When SrFeCoSi2 (I-4m2) (+2.25% biaxial strain in the (001) plane) is calculated with HISS, the density of states within about 0.2 eV of the Fermi level is 0.267 states/eV per atom, the energy relative to the unstrained cell is 14.84 meV/atom and the mean in-plane stress, positive in tension is 6.149 GPa. When Cs2KMoBr4F2 (I4/mmm) is calculated with HSEsol (remark: doubtful), the hole mass (harmonic mean over directions) is 3.448 m_e. We ran PET-MAD-S 1.6 (machine-learned potential) on Ca2AsH (P-3m1) and found that its volume is 25.1 Å³/atom. We ran BEEF-vdW on AlFBrI (R3m) and found that its lowest optical phonon at the zone centre (negative if imaginary) is -189.0 cm⁻¹. When Hf2TiTe6 (P-3m1) (-2% biaxial strain in the (0001) plane) is calculated with optB88-vdW, the density of states within about 0.2 eV of the Fermi level is 0.376 states/eV per atom. We ran HSEsol on CaLa2CoNi (Pm) and found that its volume is 25.2 Å³/atom. We ran DFT-PBEsol on Ca4Ni (Pm-3m) and found that its volume is 33.2 Å³/atom. We ran DFT-PBEsol on ordered LaIn0.5Ga0.5 (P4/mmm) and found that its lowest optical phonon at the zone centre (negative if imaginary) is 75.62 cm⁻¹.